Calculated properties

| Formula | Case | Functional | Remark | Nuclear quadrupole interaction constant C_Q(¹¹⁵In) [MHz] | η (EFG) |
|---|---|---|---|---|---|
| a-InGaZnO$_4$ model prepared by cooling at 270 K/ps | In atom (bonded to 4 O; 3.57 Å from the defect) at an O vacancy (charge +2; the missing O was bonded to 2 In, 1 Ga and 1 Zn; nearest metals In at 2.3 Å, Zn at 2.5 Å, In at 3.0 Å, Ga at 3.3 Å and Ga at 3.4 Å) | r2SCAN | such values missed their lab check, which had only other elements; a learned potential made the glass; includes a lasting rearrangement of the glass | -127 | 0.88 |